DFT results

1. bare bixbyite Y2O3(111), reaction Y* + CH3SH(g) → Y(SCH3)* + H* (on O) at a top Y atom (originally bonded to 5 O), 1.94 nm² cell: RPBE//r²SCAN+rVV10 (remark: not checked against measurements; a state may be metastable) ligand uptake energy (negative = exothermic) -1.23 eV
2. Rh [Fm-3m], randomly placed Ag atoms on Rh sites, 12.0 per 100 lattice sites, atoms at rest, averaged over directions: PBEsol + Kubo-Greenwood residual resistivity ρ$_{0}$ 25.1 micro-ohm cm, residual electrical resistivity normalized by defect concentration 2.1 μΩ cm per % of sites